r2SCAN gives zinc-blende SiGe (remark: doubtful: it includes the strain energy of another functional's geometry) an energy relative to the Cm structure of 7.62 meV/atom.
PET-OMat-S (machine-learned potential) predicts that SiC (P-6m2) has an energy relative to the Cm structure of 1048 meV/atom.
SevenNet-0 (machine-learned potential) gives GaAl (R-3m) an energy relative to the Cm structure of -18.57 meV/atom.
PBE predicts that B2 CuZr (remark: doubtful: it includes the strain energy of another functional's geometry) has an energy relative to the Cm structure of 28.19 meV/atom.
PBE predicts that MgZnO2 (R-3m) (remark: doubtful: it includes the strain energy of another functional's geometry) has an energy relative to the Cm structure of 38.72 meV/atom.
LDA predicts that CuAu-ordered GaAlAs2 (P-4m2) has an energy relative to the Cm structure of -6.17 meV/atom.
GFN1-xTB (tight binding) gives SiSn (Fm-3m) an energy relative to the Cm structure of -46.68 meV/atom.